First-principles data

Crystal  Symmetry  System  Method  Remark  Result
Ca₄PdAg  P4/mcc  (101) surface, 9.5 Å thick  HSE06 hybrid DFT  -  density of states within about 0.2 eV of the Fermi level 0.543 states/eV per atom
MnCoPtAl  F-43m  (110) surface, 8.4 Å thick  PBEsol+DMFT  -  largest lasting moment of a d shell in the paramagnet 3.921 μB; largest instantaneous moment of a d shell 4.015 μB
CoNi₂Al₄  C2/m  (100) surface, 13.1 Å thick  GGA-PBEsol  -  surface energy 1.69 J/m²
TaMoS₃Se  R3m  neutral Se-on-S antisite (SeS) (site 2 of 3), calculated in a cell of 24 atoms  rVV10  doubtful: the cells may differ in a second way, such as a distortion that only some of them made, so their differences needn't come from the stated change  density of states within about 0.4 eV of the Fermi level 0.382 states/eV per atom
Ta₂N  P-31m  Co dopant on a Ta site (CoTa), 1 in every 18 substituted  r2SCAN meta-GGA  -  lattice constant a 5.269 Å; lattice constant c 4.915 Å; mean distance from the doped site to its 3 nearest neighbours 2.160 Å; change in volume per atom -0.956 %
Bi₂Sb₂As₃P  Cm  -  r2SCAN meta-GGA  -  mean distance from As to its 6 nearest neighbours 3.043 Å; mean distance from P to its 6 nearest neighbours 3.031 Å
Ge₃Si₂C  P3m1  neutral Ge-site vacancy (VGe) (next to 3 Ge and 1 Si), calculated in a cell of 24 atoms  r2SCAN meta-GGA  doubtful  density of states within about 0.4 eV of the Fermi level 0.239 states/eV per atom
LaZnPO  P4/nmm  (100) surface, 8.0 Å thick  r2SCAN meta-GGA  -  electron affinity 2.43 eV
InGa₅N₅Sb  P3m1  neutral Ga-site vacancy (VGa) (site 3 of 5), calculated in a cell of 36 atoms  GGA-PBEsol  -  density of states within about 0.4 eV of the Fermi level 0.281 states/eV per atom
FeCo₄Pt  P6/mmm  -  GGA-PBEsol  -  elastic constant C13 131.5 GPa; elastic constant C33 413.3 GPa; elastic constant C44 52.13 GPa; largest spin moment on one atom 2.675 μB; Poisson's ratio (Hill average) 0.329; longitudinal speed of sound in a polycrystal 5.499 km/s
WMo2O8  -  neutral Mo vacancy in a sheet, 33-atom cell  r2SCAN meta-GGA  doubtful: a missing or small moment may come from starting with too little spin, or none  density of states within about 0.4 eV of the Fermi level 0.447 states/eV per atom
TiCuGa  P-62m  -  HSE06 hybrid DFT  -  computed band gap 0.00 eV
TiPt₂Cu  P4/mmm  -  TM  -  density of states within about 0.2 eV of the Fermi level 0.376 states/eV per atom; mean Fermi velocity 5.118 10⁵ m/s
UIrSi  Pnma  neutral He interstitial defect (Heᵢ), 24-atom supercell, elemental reference states  MACE-MPA-0 (machine-learned potential)  -  defect formation energy 0.61 eV
A15 Ta₃Sn  -  Cr dopant on a Sn site (CrSn), 1 in every 8 substituted  MACE-MPA-0 (machine-learned potential)  -  substitution energy 0.87 eV
PtNiF₂  R-3m  -  r2SCAN+rVV10  -  net moment 0.62 μB per atom
Cs4Pb2Cl4I3Br  Amm2  -  optB88-vdW  -  energy of formation -1.98 eV per atom
Cs₄LiAg₃Ti₂Te₈  C2  -  vdW-DF-C09  doubtful: it includes the strain energy of another functional's geometry  energy of formation -0.84 eV per atom
CsRbY₂Se₄  P-6m2  neutral Y-site vacancy (VY), calculated in a cell of 32 atoms  GGA-PBEsol  doubtful  net spin moment of the cell 1.061 μB
PdGaAl  I4mm  (100) surface, 5.0 Å thick  r2SCAN meta-GGA  -  density of states within about 0.2 eV of the Fermi level 0.358 states/eV per atom
TiV₂Si₆  C222  Fe dopant on a vanadium site (Fe_{V}), 1 in every 8 substituted  r2SCAN meta-GGA  -  lattice constant a 4.592 Å; lattice constant b 7.905 Å; lattice constant c 6.372 Å; mean distance from the doped site to its 10 nearest neighbours 2.579 Å; change in volume per atom -0.874 %
Fe8Co  I4/mmm  neutral Fe vacancy (next to 2 Co and 6 Fe), 27-atom cell, Fe-rich  r2SCAN meta-GGA  -  defect formation energy 2.46 eV
MgAgCl₃  R-3  neutral Ag-site vacancy (VAg), calculated in a cell of 40 atoms  TM  -  net spin moment of the cell 0.999 μB; largest spin moment on one atom 0.196 μB
4H-Ag  P6₃/mmc  -  TM  -  density of states within about 0.4 eV of the Fermi level 0.284 states/eV per atom
SrCa₂Pd₂  P4/mbm  -  HSEsol  -  density of states within about 0.4 eV of the Fermi level 0.365 states/eV per atom
NbInS₂  -  (11-20)-oriented film, around 8 angstroms thick, outermost niobium swapped out for antimony  HSE06 hybrid DFT  doubtful  work function 4.67 eV
BaSb₂P  C2/m  -  GGA-PBEsol  -  density of states within about 0.4 eV of the Fermi level 0.158 states/eV per atom
hexagonal YH₃O₃  P6₃/m  (0001) surface, 8.7 Å thick  HSE06 hybrid DFT  -  computed band gap 5.38 eV
Ge₃Te₄  -  (001)-oriented film, around 12 angstroms thick, outermost tellurium swapped out for sulfur  GGA-PBEsol  -  mean distance to the nearest neighbour 2.687 Å; height between the outermost atoms 9.020 Å; distance from a replaced site to the nearest atom of the rest of the film 2.454 Å
Ga3Al2B3P8  P222  neutral P vacancy (next to 1 B), 32-atom cell, from the pure elements  GGA-PBEsol  doubtful  defect formation energy 2.69 eV
LaInOSe₂  Aem2  neutral Se-site vacancy (VSe) (next to 1 In), 30-atom supercell, elemental reference states  HSE06 hybrid DFT  doubtful: it includes the strain energy of another functional's geometry  defect formation energy 1.57 eV
GaB₂As₂Sb  Cm  neutral As-site vacancy (VAs), calculated in a cell of 30 atoms  r2SCAN meta-GGA  -  largest shift of a host atom 2.579 Å